O vacancy with 2 added F atoms near the amorphous HfO2/amorphous InGaZn4O7 interface, depth in a-HfO2 = 1.8 Å, relative to interface 1 by hybrid DFT (HSE06) (remark: one site in one model; the defect moves or rebonds away from this site; a lower structure may be missing; not checked against measurements) -> EB (bound if positive) relative to 2 separate interstitial F atoms at 4.1 Å in a-HfO2, for EF = E_VBM(a-InGaZn4O7) 0.19 eV, F binding energy, positive when bound, referenced to 2 separate F_i 4.1 Å into a-HfO2, EF at mid-gap of a-InGaZn4O7 0.19 eV
clean Pt(111) surface, O atom (bonded to 3 Pt of the surface) of the adsorbed product of the step OH* → O* + H* (earlier: OH is adsorbed alone), at a coverage of 0.94/nm² by RPBE ΔSCF on r²SCAN+rVV10 geometries (remark: the program warned about the relaxation's electronic state; the product may have lower forms) -> EB(O 1s) (EF = 0, calibrated to one experimental line) 530.05 eV
ordered In0.25Al0.75P (P-43m), nitrogen at an interstitial site (N_i), alloy with ordered site occupancies by DD-RSH-CAM (remark: a lower state may be missing; a charge may not be stable; this method missed its lab check) -> ε(2+/+) − Ev 0.08 eV, Ec − ε(2+/+) 2.47 eV
a-GaZnO (Ga:Zn = 1:5), O atom (bonded to 1 Ga and 3 Zn; 2.90 Å from the defect) at interstitial H (charge -1; as H on metal; nearest metals Zn at 1.7 Å, Zn at 1.8 Å, Zn at 2.8 Å, Zn at 3.3 Å and Zn at 3.4 Å) by LAK on r²SCAN geometries (remark: such values missed their lab check; a learned potential made the glass; usually not the lowest form at this charge) -> ¹⁷O NMR quadrupolar coupling parameter C_Q -2.65 MHz